We ran r2SCAN with semicore states on an O atom (bonded to 1 In and 2 Ga at 1.84 to 2.13 Å) in amorphous mixed oxide of indium, gallium and zinc in the atomic proportions 4:2:3 (defect-free, quenched sample 6) (remark: such values missed their lab check; a learned potential made the glass) and found that its C_Q (e²qQ/h) of ¹⁷O is 5.89 MHz.
When a surface O atom (bonded to 2 Al, and to Hf of the adsorbate; 0.1 Å above the adsorbate-free surface's top heavy atom) beside the adsorbed product of the step HfCl4 → HfCl3* + Cl* on bare α-Al2O3(0001) (coverage 0.73 per nm²) is calculated with r2SCAN on r2SCAN+rVV10 geometries (remark: the product may have lower forms), the ground-state partial charge on O from Bader analysis is -1.55 e and the net Bader charge of the core-ionized oxygen atom, core-hole charge included is -0.90 e.
When an N atom (in AlCl2H5HfN3; bonded to H, Al and Hf; donating an H bond to N) of the adsorbed product of the step Hf-N-H* + AlCl3 → Hf-N-AlCl2* + HCl (earlier: HfCl4 binds at N-H and loses Cl as HCl, then NH3 replaces the grafted group's Cl with NH2, releasing HCl (three times)) on (0001) surface of β-Si₃N₄ with NH₂ and NH coverages of 6.0 and 6.0 nm⁻² (coverage 0.67 per nm²) is calculated with r2SCAN ΔSCF on r2SCAN+rVV10 geometries (remark: its lab check passed, but had no case like this; the product may have lower forms), the N 1s binding energy (referenced to the vacuum level of the adsorbate-free surface, calibrated to one measured line) is 399.65 eV, the ΔBE(N 1s) vs. the substrate peak is -0.77 eV, the N 1s CLS in the initial-state approximation, relative to the substrate peak is -0.81 eV and the ΔBE_final(N 1s) vs. substrate peak is 0.04 eV.
When an isolated neutral F–Nb atom pair (lowest electronic state found, spin-unrestricted) is calculated with scalar-relativistic CCSD(T) (remark: less sure, as one determinant describes the pair poorly; unlike r2SCAN's), the excess of α over β electrons at an interatomic distance of 1.6 Å is 2.